Calculated properties

Within r2SCAN, the 12 non-hydroxyl O atoms (those within 4 Å of the defect) at interstitial H (charge -1; as a hydroxyl; nearest metals In at 2.6 Å, In at 2.6 Å, Zn at 2.7 Å, Zn at 2.8 Å and Zn at 3.0 Å) in amorphous InGaZnO_x (In/Ga/Zn molar ratio 2/1/2) (remark: not checked against measurements; a learned potential made the glass; it may ionize in a larger cell; metals trap two of the electrons, and in HSE06 such forms are almost never as stable as charge +1; includes a lasting rearrangement of the glass; without the cell's charged background, about 0.2 eV higher per unit of positive charge) is found to have an initial-state contribution to the mean oxygen 1s binding-energy shift from the same atoms in the absence of the defect of -0.03 eV. Within r2SCAN, a Ga atom (bonded to 5 O; to 4 O without the defect; 2.34 Å from the defect) at interstitial H (charge +1; as a hydroxyl; nearest metals Ga at 2.3 Å, Ga at 2.4 Å, In at 2.6 Å, Ga at 3.0 Å and Ga at 3.0 Å) in amorphous InGaZnO4 (cooled at 3 K/ps) (remark: not checked against measurements; a learned potential made the glass; without the cell's charged background, about 0.2 eV higher per unit of positive charge; with the core hole its sign may differ) is found to have a Ga 1s BE shift (initial state only) vs. mean Ga BE of the defect-free film of 0.33 eV and an initial-state Ga 1s core-level binding energy shift relative to the same atom in the defect-free structure of 0.38 eV. Within r2SCAN, an O atom (bonded to 1 In and 3 Zn at 1.90 to 2.30 Å) in a-In-Zn-O (cation ratio In:Zn = 1:5) (pristine, quenched model 1) (remark: such values missed their lab check; a learned potential made the glass) is found to have a ¹⁷O quadrupolar coupling constant C_Q of -2.03 MHz and a quadrupole asymmetry parameter η of 0.18. Within r2SCAN, Ni on Cu's site in θ-CuAl2 (space group I4/mcm) (remark: not checked against measurements) is found to have a lowest principal value of the force dipole tensor (positive when it dilates the crystal) of -2.4 eV, a middle principal value of the elastic dipole tensor P_ij (positive = expands the crystal) of -1.8 eV and a largest principal value of the elastic dipole tensor (positive for lattice expansion) of -1.8 eV. Within ωB97M-V//ωB97X-D3(BJ), the gas-phase reaction IrHF3⁻ → IrF3 + H⁻ (remark: not checked against measurements) is found to have a dissociation energy (T = 0 K) of 5.48 eV. HfCl4 adsorbed on a full inhibitor layer of HCOOH (bound by HCOOH + NH2* → CHO2* + NH3; 4.3 per nm²), less one molecule per cell, on a-Si3N4 with 4.3 NH2/nm² and 4.3 NH/nm² (1.16 nm² surface unit cell) was studied in transition-state theory on ωB97M-V//r²SCAN+rVV10 (remark: not checked against measurements; one patch of a glass that a learned potential made; the slab has a lower form; with estimated vibrations), where its activation energy of non-dissociative desorption at 250 °C (Arrhenius) equals 1.71 eV, its log10 of the rate coefficient for molecular desorption in s⁻¹ at 150 °C equals -2.5, its log10 of the rate coefficient for molecular desorption in s⁻¹ at 250 °C equals 1.4 and its log10 of the rate coefficient for molecular desorption in s⁻¹ at 350 °C equals 4.1. Within scalar-relativistic r²SCAN, an isolated neutral Mg–Bi atom pair (bismuth projectile, magnesium target at rest, energies in the laboratory system, classical scattering by the repulsive branch of the lowest state identified) (remark: not checked against measurements) is found to have a S_n at 960 eV of 747 eV Å², a S_n at 2879 eV of 1360 eV Å², a S_n at 9598 eV of 2330 eV Å² and a S_n at 28795 eV of 3460 eV Å². Within r²SCAN+rVV10, the etch step (*Si)2(*SiH)Si(OH) + HF(g) → (*Si)2SiF(OH) + *SiH2 (HF breaking the Si-Si dimer bond) on Si(100)-(2×1) with one OH and one H on each dimer, all OH on the same side of the dimer row (surface unit cell of 1.18 nm²) is found to have a length of the newly formed Si-F bond in the product of 1.61 Å and a length of the newly formed Si-H bond in the product of 1.48 Å. Tricarbonyl(trimethylenemethane)ruthenium adsorbed on a full inhibitor layer of trimethoxy(propyl)silane (bound by Si(nPr)(OMe)3 + H* → SiC5H13O2* + CH4O; 2.3 per nm²), less one molecule per cell, on hydroxylated monoclinic ZrO2(-111), with 4.5 bridging OH per nm² (1.33 nm² cell) was studied in ωB97M-V//r²SCAN+rVV10 (remark: not checked against measurements), where its molecular E_ads, negative for exothermic adsorption equals -1.20 eV. Within RPBE//rev-vdW-DF2, Ti(NH2)Br(ads) → Ti(NH)Br(ads) + H(ads) on TiN(100) with mixed N/Ti termination (remark: the barrier may be too low, as DFT didn't follow the whole path) is found to have a forward activation barrier from the adsorbed reactant of 0.82 eV. Within CCSD(T)//ωB97X-D3(BJ), the reaction GaH(OH)(g) → GaH(g) + OH(g) (remark: not checked against measurements) is found to have a bond dissociation energy D_0 of 2.92 eV. Heusler MgNi2In ((110)-oriented single crystal, current direction [1-10], completely diffuse boundary scattering at the surfaces) was studied in r²SCAN + a Boltzmann size-effect model (remark: not checked against measurements; its bulk resistivity comes from a calculation that missed its lab check), where its thin-film resistivity at 295 K and 5 nm thickness equals 13.5 μΩ·cm, its thin-film resistivity at 295 K and 10 nm thickness equals 9.98 μΩ·cm and its thin-film resistivity at 295 K and 20 nm thickness equals 8.11 μΩ·cm. Within HSE06 on r²SCAN+rVV10 geometries, wurtzite AlN with Gd on 8.33% of the cation sites ((0001) film at +3% biaxial strain, one quasi-random Al44Gd4N48 cell, lowest unconstrained path found for polarization reversal in 48 formula units) (remark: not checked against measurements) is found to have a polarization reversal barrier of 59.4 meV per formula unit. A Zn atom (bonded to 4 O; 3.92 Å from the defect) at interstitial H (charge +1; as a hydroxyl; nearest metals Ga at 2.4 Å, Zn at 2.5 Å, Zn at 2.6 Å, Ga at 2.8 Å and Zn at 3.1 Å) in a-Ga-Zn-O (cation ratio Ga:Zn = 1:2) was studied in r2SCAN (remark: such values missed their lab check; a learned potential made the glass), where its C_Q (e²qQ/h) of ⁶⁷Zn equals 19.2 MHz and its quadrupole asymmetry parameter η equals 0.44. Within optB88-vdW//rev-vdW-DF2, AlClI3(ads) → AlI3(ads) + Cl(ads) on NiAl(110) with mixed Al/Ni termination (remark: the same calculation in rev-vdW-DF2 missed its lab check; an adsorbate has partly split; no saddle was found on the path) is found to have an E_a along the proposed path (from the adsorbed reactant) of 0.73 eV. Within rev-vdW-DF2, subsurface interstitial O under the Pd(100) surface (1.6 O atoms/nm², most stable site 2.15 to 4.3 Å deep) is found to have a z(O) − z(top atoms of clean surface) of -2.80 Å, a closest oxygen–palladium contact distance of 1.96 Å and a net charge on oxygen (Bader partitioning) of -0.69 e. Within HISS, In vacancy with added H near the amorphous HfO2/amorphous In2O3 interface (d_int = 3.0 Å (in a-In2O3, from interface #1)) (remark: one site in one model; a metastable level in HSE06; includes a wider rearrangement of the stack; the same calculation in HSE06 missed its lab check) is found to have a thermodynamic charge-state transition energy (+1/0) measured from the valence band top of amorphous In2O3 of 1.09 eV and a thermodynamic charge-state transition energy (0/-1) measured from the valence band top of amorphous In2O3 of 1.38 eV. Within RPBE, the Rh adatom on Si-terminated MnP-type RhSi(011) (ideal cut, lowest-energy termination) (remark: the same calculation in r2SCAN missed its lab check on pure metals' adatoms) is found to have a migration barrier along [100] of 1.31 eV, an effective diffusion barrier along [100], formation energy plus migration barrier, stoichiometric crystal at 300 °C of 2.59 eV, a migration energy barrier transverse to [100] of 1.03 eV and a total activation energy of diffusion (E_form + E_mig), direction perpendicular to [100], stoichiometric crystal at 300 °C of 2.31 eV. Within LC-ωPBE-D3(BJ)/SMD//B3LYP-D4 with no outer waters, the aqueous equilibrium [In(H2O)6]³⁺ + C6H5O7³⁻ ⇌ [In(C6H5O7)(H2O)3] + 3 H2O (ligand, in any protonation state: citrate) (remark: the same calculation in ωB97M-V/SMD missed its lab check; the method's mean absolute error on like measurements is 8.8 log units) is found to have a log stability constant (log₁₀ K) at 25 °C of 31.5. an N-Ga3 dangling bond near the polar Al0.25Ga0.75N/Si3N4 interfaces (in the Al0.25Ga0.75N, 1.0 Å away from interface 2 with Si3N4, nitrogen face (000-1)) was studied in HSE06 (remark: one site in one model; this method failed its lab check on Si and SiC), where its vertical CTL from q = 0 to q = -1 with respect to the Al0.25Ga0.75N VBM equals 2.30 eV, its relaxation energy after the vertical transition from charge 0 to -1 equals 0.71 eV, its vertical CTL from q = -1 to q = 0 with respect to the Al0.25Ga0.75N VBM equals 0.96 eV, its relaxation energy after the vertical transition from charge -1 to 0 equals 0.63 eV and its mass-weighted displacement ΔQ between charge states 0 and -1 equals 1.9 amu^½ Å. HfCl4 adsorbed on a full inhibitor layer of butyl(dimethylamino)dimethylsilane (bound by SiMe2(nBu)(NMe2) + H* → SiC6H15* + C2H7N; 2.1 per nm²) on amorphous SiO2 with 4.1 OH per 100 Å² of surface (1.45 nm² surface unit cell) was studied in ωB97M-V//r²SCAN+rVV10 (remark: not checked against measurements; one patch of a glass that a learned potential made; the slab has a lower form), where its molecular E_ads, negative for exothermic adsorption equals -0.96 eV. Within r²SCAN-D4//PBE0-D3(BJ), the gas-phase reaction SiMe3(NC4H8) + HF → SiMe2F(NC4H8) + CH4 (NC4H8: pyrrolidino) (remark: not checked against measurements; the barrier from the reactants' complex may be much higher) is found to have an enthalpy of activation at 298 K (one step, relative to separated reactants) of 106.5 kJ/mol. the gas-phase reaction HMe-amd → CH3NCCH2 + CH3NH2 (HMe-amd: N,N'-dimethylacetamidine) was studied in PBE0-D3(BJ), where its magnitude of the imaginary frequency at the transition state equals 1499 1/cm, its C-H bond length in the transition state (breaking bond) equals 1.541 Å, its C-N bond length in the transition state (breaking bond) equals 1.546 Å and its transition-state N–H distance for the bond being formed equals 1.208 Å. An interstitial Ti atom (Ti_i) in wurtzite GaN (space group P63mc, hexagonal) (total magnetic moment 1 μB for q = +3 and 2 μB for q = +2) was studied in HSE06, where its mass-weighted displacement ΔQ between charge states +3 and +2 equals 7.07 amu^½ Å and its max. atomic displacement, +3/+2 equals 0.71 Å.